First-principles data

diamond-cubic Ge (Fd-3m), nitrogen-tin pair (N_Ge–Sn_Ge), at the measured lattice, charge +1, atom: Ge with 1 N at 2.09 Å and 3 Ge at 2.49 to 2.52 Å, 2.1 Å from the defect by r2SCAN ΔSCF (remark: such values missed their lab check; one k-point can split like atoms by about 0.3 eV; less sure, as charge may have moved towards the hole) => Ge 2p core-level shift relative to the perfect crystal 0.81 eV, final-state contribution to the Ge 2p core-level shift relative to the perfect crystal 0.05 eV
4H-SiC (P63mc), silicon-site gallium (Ga_Si), in its lowest form at each charge by hybrid DFT (HSE06) (remark: not checked against measurements) => relaxation volume at charge -1, Fermi level at the top of the valence band 4.6 Å³, relaxation volume in charge state -1 with the Fermi level at the conduction band minimum 4.2 Å³, ∂E^f/∂ε_biax, (001) plane, tensile ε > 0, q = -1, EF = VBM -88 meV/%, formation energy change per unit tensile strain under [100] uniaxial stress, q = -1, EF at the valence band maximum -35 meV/%
adsorbate-free Ru(0001), O atom (in CO; bonded to C; one of 2 alike) of the adsorbed product of the step Co(C5H5)(CO)* → Co(C5H5)* + CO* (earlier: CoCp(CO)2 dissociates at its bond to CO), coverage 0.99 per nm² by PBEsol ΔSCF on r2SCAN+rVV10 geometries (remark: not checked against measurements; not fully relaxed in its magnetic state; may be in another magnetic state; the product may have lower forms) => core-level O 1s binding-energy shift (relative to O bonded to C in gaseous CoCp(CO)2, after adding the adsorbate-free surface's work function) -2.11 eV
amorphous SiO2 with 4.1 OH per nm², carrying the product of O-H* + Ru(dmpd)2 → O-Ru(dmpd)* + Hdmpd, reaction Ru(dmpd)* + H2 → RuH(dmpd)* + H* (with that H on an atom that held the fragment), 1.45 nm² cell by r2SCAN+rVV10 (remark: one patch of a glass that a learned potential made; the precursor's own reaction is doubtful; the slab has a lower form) => final-state (FS) bond length of the new H–O bond 0.99 angstrom, final-state (FS) bond length of the new Ru–H bond 1.68 angstrom